Relaxed structures from a DFT study of these cases:
- bulk wurtzite Al0.75Y0.25N; ordered alloy with zigzag chains of the rarer cation, stress-free
- bulk hcp Zr; stress-free
- a shorted capacitor of wurtzite Al0.75Y0.25N (0001) between Zr(0001) electrodes; 8 cation planes thick, ordered alloy with zigzag chains of the rarer cation, hcp Zr strained to fit the film, single domain

They can include metastable forms, forms that only their symmetry keeps from distorting, and reference structures, such as a clean host or a free molecule. Many lattices were held, and may come from another functional. Learned potentials proposed many of the starting structures, and made any amorphous part.

A periodic stack of film and electrode (24 Al, 32 N, 8 Y and 16 Zr atoms), relaxed in r2SCAN+rVV10 with its third lattice vector free:
80
Lattice="6.4984 0 0 -3.4412 5.7344 0 0.1195 2.1093 30.5426" pbc="T T T"
Y 2.702 5.664 0.064
N 1.623 3.118 1.689
N 0.147 5.672 1.665
N -1.654 2.934 1.858
N 3.052 5.737 2.321
Al 0.01 3.884 2.388
Al 4.911 1.047 2.512
Al 3.208 3.848 2.499
Y 1.877 1.082 2.551
N 4.602 1.099 4.33
N 3.13 3.56 4.33
N -0.088 3.846 4.349
N 1.698 1.017 4.827
Al 4.757 2.864 4.992
Al 1.532 2.887 5.081
Y 2.892 5.641 5.053
Al -0.172 5.725 5.087
N 4.83 2.901 6.934
N 1.574 3.168 6.907
N 0.097 5.634 6.908
N 3.021 5.715 7.362
Al 4.893 1.002 7.64
Y 1.818 1.091 7.629
Al 3.183 3.85 7.638
Al -0.039 3.877 7.582
N 4.627 1.1 9.472
N 3.145 3.568 9.47
N -0.104 3.84 9.519
N 1.703 1.024 9.917
Al 4.762 2.861 10.141
Al 1.542 2.88 10.217
Al -0.176 5.744 10.217
Y 2.914 5.651 10.177
N 4.826 2.899 12.079
N 1.568 3.135 12.056
N 0.061 5.646 12.056
N 3.006 5.706 12.447
Al -0.047 3.873 12.694
Al 4.893 0.994 12.769
Y 1.773 1.066 12.827
Al 3.177 3.854 12.77
N 4.645 1.102 14.598
N 3.155 3.584 14.6
N -0.089 3.849 14.641
N -1.804 6.719 15.186
Al 1.545 2.892 15.324
Al 4.785 2.874 15.265
Al -0.164 5.741 15.322
Y 2.781 5.572 15.561
N 1.732 3.285 17.125
N 0.274 5.72 17.122
N 4.945 2.969 17.216
Y -1.519 6.887 17.761
Al 0.115 3.972 17.906
N 3.093 5.757 17.904
Al 3.32 3.842 18.044
Al 1.51 6.858 18.044
Zr 3.129 5.783 20.193
Zr 4.892 2.928 20.429
Zr 1.645 2.996 20.583
Zr -0.041 5.785 20.609
Zr 0.058 3.913 23.049
Zr 3.373 3.913 22.972
Zr -1.696 6.806 22.985
Zr 1.619 6.822 22.976
Zr 3.179 5.698 25.512
Zr 1.679 2.915 25.574
Zr -0.16 5.868 25.637
Zr 4.883 2.958 25.686
N 3.284 1.991 26.872
N -1.684 4.864 26.879
Zr 1.46 6.651 28.119
Zr -1.799 6.795 28.127
Zr 3.353 3.845 28.217
Zr 0.063 4.022 28.175
N 3.266 5.708 29.623
N 1.754 3.025 29.76
Al 1.65 4.904 30.348
Al -1.516 5.091 30.436
Al -0.204 7.603 30.356
